Calculated properties

amorphous Al₂O₃ with 7.2 OH/nm², reaction O-H* + SiH3(NiPr2) → O-SiH3* + HNiPr2 (first ligand exchange), 1.11 nm² surface cell by HSE06-D3(BJ)//r²SCAN+rVV10 (remark: r2SCAN+rVV10 missed its lab check on barriers; one patch of a glass that a learned potential made) -> activation barrier relative to the adsorbed state 0.44 eV, saddle-point energy relative to the separated reactants -0.54 eV, ΔE‡_rev (adsorbed products) 0.69 eV, overall energy barrier including desorption (largest rise from any state to a later one) 0.44 eV